Q: What does r2SCAN+rVV10 give for a free-standing (011) slab of polar orthorhombic (Pca21) Hf₀.₅Zr₀.₅O₂ with 8 cation layers (c-axis polarization, alternating hafnium and zirconium planes, HCl uptake of 1 per 37 Å² per side) (remark: not checked against measurements; it may have no barrier to the lower form; only metastable)?
A: The mean bond length of Cl bound to 2 cations (at the polarization's positive face) is 2.72 Å, the mean Bader charge of Cl bound to 2 cations (at the polarization's positive face) is -0.73 e, the mean bond length of O bound to 3 cations (at the polarization's positive face) is 2.09 Å, the mean Bader charge of O bound to 3 cations (at the polarization's positive face) is -1.29 e, the mean bond length of OH bound to 1 cation (at the polarization's positive face) is 1.93 Å and the mean Bader charge of OH bound to 1 cation (at the polarization's positive face) is -0.63 e.

Q: What does r2SCAN+rVV10 give for a free-standing (100) slab of polar orthorhombic (Pca21) HfO₂ with 6 cation layers (polar axis [001], HCl-covered surfaces (1 HCl/25 Å² each)) (remark: not checked against measurements)?
A: The mean bond length of Cl bound to 2 cations (at the surface) is 2.58 Å, the mean Bader charge of Cl bound to 2 cations (at the surface) is -0.65 e, the mean bond length of O bound to 2 cations (at the surface) is 1.98 Å, the mean Bader charge of O bound to 2 cations (at the surface) is -1.22 e, the mean bond length of O bound to 3 cations (at the surface) is 2.11 Å and the mean Bader charge of O bound to 3 cations (at the surface) is -1.32 e.

Q: What does r2SCAN+rVV10 give for a free-standing (001) slab of polar orthorhombic (Pca21) ZrO₂ with 6 cation layers (bulk P ∥ c, 1 HCl/face taken up in a 27 Å² cell, P+ and P− faces as cut) (remark: not checked against measurements; the film left that phase as it relaxed, and what it became depends on the search)?
A: The mean bond length of Cl bound to 2 cations (at the polarization's negative face) is 2.69 Å, the mean Bader charge of Cl bound to 2 cations (at the polarization's negative face) is -0.68 e, the mean bond length of O bound to 2 cations (at the polarization's negative face) is 1.95 Å, the mean Bader charge of O bound to 2 cations (at the polarization's negative face) is -1.19 e, the mean bond length of O bound to 3 cations (at the polarization's negative face) is 2.10 Å and the mean Bader charge of O bound to 3 cations (at the polarization's negative face) is -1.32 e.